Task: estimate the DFT-r2SCAN result for Mn13Ho10C18 (I-43m).
Answer: elastic constant C11 315 GPa, elastic constant C12 64.3 GPa and elastic constant C44 88.7 GPa

Task: estimate the r2SCAN+rVV10 result for AlHg2AgSe4 (I-42m).
Answer: ratio of bulk modulus to shear modulus 3.99, longitudinal speed of sound 3.36 km s⁻¹, transverse acoustic velocity 1.46 km s⁻¹, average speed of sound 1.65 km s⁻¹, θ_Debye 164 K and minimum phonon thermal conductivity 0.39 W/m-K

Task: estimate the r2SCAN+rVV10 result for Cs2MgNp2S6 (C2/m).
Answer: electric field gradient Vzz at Cs -14.2 ×10²¹ V/m², η of the EFG at Cs 0.04, size of the Cs NMR quadrupolar coupling CQ 1.18 MHz, highest Cs NQR frequency 0.253 MHz, electric field gradient Vzz at Mg -0.25 ×10²¹ V/m² and η of the EFG at Mg 0.86

Task: estimate the DFT-r2SCAN result for ZnPt2NiSc2 (Ibam).
Answer: Fermi-level DOS including spin-orbit effects 0.38 per eV per atom and cohesive energy with SOC 4.93 eV per atom

Task: estimate the r2SCAN+U result for Li4TiMoO6 (C2).
Answer: separation of the two highest valence bands in the VBM spin channel 0.04 eV

Task: estimate the DFT-r2SCAN result for Co2YAs2 (I4/mmm).
Answer: density of states at the Fermi level 0.33 per eV per atom

Task: estimate the DFT-r2SCAN result for ScYCTe (P6_3mc).
Answer: first-neighbor distance r(Sc–C) 2.46 Å, first-neighbor distance r(Y–C) 2.52 Å and first-neighbor distance r(Sc–Te) 2.95 Å

Q: What does DFT-r2SCAN give for RhCo5 (Cmmm)?
A: The net magnetization is 1.8 μB per atom.

Task: estimate the r2SCAN shifted to the HSE06 gap result for WCuBa2O6 (I4/mmm).
Answer: energy at which direct absorption first reaches 1 per micrometre 3.82 eV, theoretical absorption onset relative to the band gap 0.11 eV, energy at which direct absorption first reaches 10 per micrometre 4.18 eV, direct absorption coefficient at 589 nm 0.00 per μm and ideal PCE at 0.5 μm absorber thickness (direct transitions only) 0.2 %

Task: estimate the r2SCAN+U+rVV10 result for Fe2SrCl8 (C2/c).
Answer: net magnetization 0.0 μB per atom

Q: What does DFT-r2SCAN give for GaY2S (Cmcm)?
A: The elastic constant C11 is 130 GPa, the elastic constant C12 is 45.4 GPa, the elastic constant C13 is 64.8 GPa, the elastic constant C22 is 199 GPa, the elastic constant C23 is 32.3 GPa and the elastic constant C33 is 144 GPa.

Q: What does DFT-r2SCAN give for AlIr2Mg4Si (P-6m2)?
A: The reflectivity at 450 nm is 49 %, the reflectivity at 550 nm is 45 %, the reflectivity at 633 nm is 45 % and the reflectivity at 650 nm is 47 %.